DFT results

Formula, System, Method, Remark, Core-level C 1s binding-energy shift (relative to C bonded to 3 H and Al in gaseous AlMe3) [eV]
α-cristobalite SiO2(101) surface with 4.9 single silanol groups per nm², "C atom (in CH3Al; bonded to 3 H and Al) of the adsorbed product of the step O-AlMe2* + H → O-AlMe* + CH4 (earlier: AlMe3 monomer binds at O-H and loses Me as CH4), θ = 0.61 nm⁻²", PBEsol ΔSCF on r2SCAN+rVV10 geometries, not checked against measurements; the product may have lower forms, -0.33